| Compound | System | Functional | Remark | Result |
|---|---|---|---|---|
| the gas-phase dissociative electron attachment e⁻ + SiH2Et → SiHEt⁻ + H | - | CCSD(T)//ωB97X-D3(BJ) | not checked against measurements | 0 K thermochemical threshold energy 2.07 eV |
| pristine Cu(111) against a methylated amorphous SiO₂ model of SiOCH bearing 2.8 Si-CH₃ and 1.4 OH groups per nm² | initial uptake of tricarbonyl(1,3-cyclohexadiene)ruthenium after the inhibitor (dimethylamino)trimethylsilane (100 Pa; a full layer wherever it stays), gas-phase precursor at a pressure of 10 Pa | transition-state theory on rev-vdW-DF2//r2SCAN+rVV10 (no better than guessing on published processes) | this method missed its lab check on sticking probabilities; first steps on ideal surfaces, not a film's selectivity; one patch of a glass that a learned potential made; the limits are for a further step that takes 1 s or no time; the slab may have a lower form; this approach missed its lab check on selectivity; uptake on SiOCH may be too low | lower limit of log10 of the uptake-rate ratio Cu(111)/SiOCH at 150 °C 17.1; lower limit of log10 of the uptake-rate ratio Cu(111)/SiOCH at 250 °C 11.7; lower limit of log10 of the uptake-rate ratio Cu(111)/SiOCH at 350 °C 8.0; upper limit of the common logarithm of the uptake rate on Cu(111) divided by that on SiOCH, 150 °C 47.7; upper limit of the common logarithm of the uptake rate on Cu(111) divided by that on SiOCH, 250 °C 39.7; upper limit of the common logarithm of the uptake rate on Cu(111) divided by that on SiOCH, 350 °C 34.1 |
| unmodified TiN (100) surface | ordered monolayer of the alkyne C10H18 (R-C≡CH → RCC* + ½ H2, R = octyl), 3.74 molecules/nm², 1 per cell | optB88-vdW on rev-vdW-DF2 geometries | not checked against measurements; noisy by about 0.05 eV | work function of the unfunctionalized surface 3.20 eV |
| rutile-phase TiO₂ containing 1 In and 1 Sb in place of Ti atoms per 8 formula units | lowest-energy arrangement identified, zero stress, space group Cm (No. 8), axes of the ideal rutile cell with a ≤ b | LDA | the same calculation in r2SCAN+rVV10 missed its lab check; the cell is polar, so this may be a frozen ferroelectric's response; undoped rutile TiO2 comes out much too soft | soft-mode frequency along the a axis 78 cm^-1; polar soft-mode frequency ωSM along b 78 cm^-1; ω_soft (E ∥ c) 98 cm^-1; relative contribution of the soft mode to the lattice dielectric constant along a 0.17; soft-mode fraction of the ionic dielectric tensor component ε_ion,bb 0.17; proportion of the ionic dielectric response along c arising from the soft phonon 0.36 |
| a-InGaZnO (In:Ga:Zn = 1:1:2) | O atom (neighbours Zn at 1.92 Å (which has 4 O), Zn at 1.97 Å (6 O), In at 2.12 Å (5 O), Ga at 2.17 Å (6 O); 2.95 Å from the defect) at an O vacancy (charge 0; the missing O was bonded to 1 In, 1 Ga and 2 Zn; nearest metals Zn at 1.8 Å, Ga at 2.1 Å, In at 2.5 Å, Zn at 2.6 Å and Zn at 2.9 Å) | LAK with a full core hole on r2SCAN geometries | such values missed their lab check; a learned potential made the glass | O K-edge NEXAFS onset shift referenced to the same atom without the defect -0.78 eV; ΔE_centroid (O K-edge XAS, relative to the same atom without the defect) 0.03 eV |
| a-GaZnO (Ga:Zn = 1:2) | Zn atom (bonded to 4 O; 2.89 Å from the defect) at interstitial H (charge +1; as a hydroxyl; nearest metals Zn at 2.5 Å, Zn at 2.5 Å, Zn at 2.7 Å, Zn at 2.9 Å and Zn at 3.2 Å) | HSE06 on r2SCAN geometries | such values missed their lab check; a learned potential made the glass; includes a lasting rearrangement of the glass | QCC C_Q for Zn-67 33.7 MHz |
| Cl-covered Si(001)-2×1 | reaction GeH2(g) + Cl* → GeH2Cl* (insertion in a surface bond) at a surface Ge atom next to Si, surface cell area 2.36 nm² | transition-state theory on HSE06-D3(BJ)//r2SCAN+rVV10 | not checked against measurements; a barrierless path may exist | log10 of the surface reaction rate constant in s⁻¹, starting from the adsorbed state, at 1000 °C 12.0 |
| one Co atom on suspended single-layer 1H-WS₂ with a pair of neighbouring V_S in the upper face | adsorbed from above, 79-atom sheet supercell | HSE06+rVV10 on r2SCAN+rVV10 geometries | - | highest occupied eigenvalue aligned to the electrostatic vacuum potential on the atom's side -5.80 eV; absolute LUMO level on the vacuum scale, atom side -4.29 eV |